Calculated properties

1. Mo$_{3}$W$_{2}$Ta [P4/mmm], neutral W$_\text{Ta}$, supercell of 24 atoms: DFT (r2SCAN) average outward relaxation of the first-neighbor shell around the defect -0.017 Å, largest displacement magnitude among host-lattice atoms 0.018 Å
2. CuIrTi$_{4}$ [P4/mmm], (110) surface plane, slab thickness = 8.5 Å: hybrid DFT (HSE06) DOS within ~0.2 eV of E$_{F}$ 0.547 states/eV per atom
3. Y2GaSi2 [P4/mbm], Sn substituting for Ga, 1 in 6: r²SCAN+rVV10 substitutional energy 0.15 eV
4. ZrTeS$_{4}$ [P2/m], two-dimensional (2D) nanosheet, 3 layers thick: HSE06+D3 calculated band gap 1.64 eV